At the r²SCAN level, TbNiBC (space group P4/nmm) shows an average QTAIM charge of Tb of 1.78 e, an average QTAIM charge of Ni of -0.13 e, an average QTAIM charge of B of 0.51 e and an average QTAIM charge of C of -2.16 e. At the r²SCAN level, Cu$_2$Au$_4$Al$_3$ (space group C2/c) shows an average QTAIM charge of Cu of -0.17 e, an average QTAIM charge of Au of -1.30 e and an average QTAIM charge of Al of 1.85 e. At the r²SCAN level, Ag$_2$IrF$_6$ (space group P4$_2$/mnm) shows an average QTAIM charge of Ag of 0.85 e, an average QTAIM charge of Ir of 2.14 e and an average QTAIM charge of F of -0.64 e. At the r2SCAN+rVV10 level, antiperovskite K$_3$OBr shows an average QTAIM charge of K of 0.79 e, an average QTAIM charge of O of -1.52 e and an average QTAIM charge of Br of -0.86 e. At the r2SCAN+rVV10 level, YAuS$_2$ (space group C2/c) shows an average QTAIM charge of Y of 2.04 e, an average QTAIM charge of Au of 0.14 e and an average QTAIM charge of S of -1.09 e. According to r²SCAN, AgSnGeS$_4$ (space group Imma) has an average QTAIM charge of Ag of 0.47 e, an average QTAIM charge of Sn of 1.68 e, an average QTAIM charge of Ge of 1.11 e and an average QTAIM charge of S of -0.82 e. At the r²SCAN level, SrCuSbS$_3$ (space group Pbam) shows an average QTAIM charge of Sr of 1.56 e, an average QTAIM charge of Cu of 0.47 e, an average QTAIM charge of Sb of 1.16 e and an average QTAIM charge of S of -1.07 e. According to r2SCAN+U, K$_2$PuBr$_4$Cl$_2$ (space group C2/m) has an average QTAIM charge of K of 0.89 e, an average QTAIM charge of Pu of 2.15 e, an average QTAIM charge of Br of -0.64 e and an average QTAIM charge of Cl of -0.68 e. At the r²SCAN level, IrBiP (space group P2$_1$/c) shows an average QTAIM charge of Ir of -0.44 e, an average QTAIM charge of Bi of 0.55 e and an average QTAIM charge of P of -0.11 e. At the r²SCAN level, Cs$_7$Nb(SO$_4$)$_6$ (space group R$\bar{3}$) shows an average QTAIM charge of Cs of 0.92 e, an average QTAIM charge of Nb of 2.97 e, an average QTAIM charge of S of 4.06 e and an average QTAIM charge of O of -1.41 e. According to r²SCAN, BaAu$_6$Al (space group R$\bar{3}$m) has an average QTAIM charge of Ba of 1.45 e, an average QTAIM charge of Au of -0.59 e and an average QTAIM charge of Al of 2.06 e. According to r²SCAN, Ca$_2$NiIr$_3$ (space group R$\bar{3}$m) has an average QTAIM charge of Ca of 1.35 e, an average QTAIM charge of Ni of -0.12 e and an average QTAIM charge of Ir of -0.86 e. According to r²SCAN, Fe$_3$Al$_8$ (space group C2/c) has an average QTAIM charge of Fe of -3.60 e and an average QTAIM charge of Al of 1.35 e. At the r²SCAN level, MnAl$_{12}$ (space group Im$\bar{3}$) shows an average QTAIM charge of Mn of -1.97 e and an average QTAIM charge of Al of 0.16 e. According to r²SCAN, K$_2$MgHgF$_6$ (space group Fm$\bar{3}$m) has an average QTAIM charge of K of 0.91 e, an average QTAIM charge of Mg of 1.79 e, an average QTAIM charge of Hg of 1.33 e and an average QTAIM charge of F of -0.82 e. According to r2SCAN+rVV10, LiInI$_2$ (space group Pnma) has an average QTAIM charge of Li of 0.89 e, an average QTAIM charge of In of 0.64 e and an average QTAIM charge of I of -0.76 e.